First-principles data

| Formula | Case | Functional | Remark | EB(Hf 4f7/2) (adsorbate-free surface E_vac = 0, calibrated to one experimental line) [eV] |
|---|---|---|---|---|
| non-crystalline HfO2 carrying 6.7 OH per nm² of surface | surface Hf atom (bonded to 6 O, and to O of the adsorbate; 3.0 Å below the adsorbate-free surface's top heavy atom) beside intact adsorbed SiMe3(OH), 0.84 nm⁻² coverage | PBEsol ΔSCF on r2SCAN+rVV10 geometries | its lab check passed, but had no case like this; one small patch, and a learned potential made the glass; its calibration, in a metal, may not carry over; less sure for a transition metal in a compound | 20.59 |